Calculated properties

Q: What does CCSD(T) embedded in RPA+ give for Pt migration by the interstitial mechanism in BN (zinc-blende, charge 0) (remark: HSE06's own value at that k-point differs by 0.35 eV from that with the cell's usual sampling, so the defect's levels disperse or its state differs; It changes RPA+ by unusually much, and no larger region or basis confirmed that; this method missed its lab check)?
A: The three-dimensional diffusion barrier is 3.83 eV.

Task: estimate the r2SCAN result for Hf4ZrC4 (No. 87).
Answer: heat of formation -0.98 eV per atom

Q: What does HSE06 give for Cl replacing O in LiC2O2 (No. 12) (site 4h at 0 0.26 0.5) (remark: further charges may be stable)?
A: The (+/0) CTL above the VBM is 1.89 eV, the (+/0) CTL below the CBM is 1.81 eV, the (0/-) CTL above the VBM is 3.06 eV and the (0/-) CTL below the CBM is 0.64 eV.

Q: What does r2SCAN+rVV10 with HSE06 band edges give for Cd vacancy in CdZnTe2 (I-42d)?
A: The (-/2-) CTL above the VBM is 0.60 eV and the (-/2-) CTL below the CBM is 1.27 eV.